Calculated properties

Q: What does transition-state theory on r2SCAN+rVV10 (no better than guessing on published processes) give for the initial uptake of bis(ethylcyclopentadienyl)ruthenium after the inhibitor CF3COOH (100 Pa; a layer with a one-molecule gap in each cell wherever it stays) on bare Ru(0001) versus methylated amorphous SiO2 (a model of SiOCH), with 2.8 Si-CH3 and 1.4 OH per nm² (precursor at 10 Pa) (remark: this method missed its lab check on sticking probabilities; first steps on ideal surfaces, not a film's selectivity; one patch of a glass that a learned potential made; the limits are for a further step that takes 1 s or no time; the slab may have a lower form; this approach missed its lab check on selectivity)?
A: The lower limit of log_10[R_uptake(Ru(0001))/R_uptake(SiOCH)] at 150 °C is 4.6 and the upper limit of the common logarithm of the uptake rate on Ru(0001) divided by that on SiOCH, 150 °C is 8.6.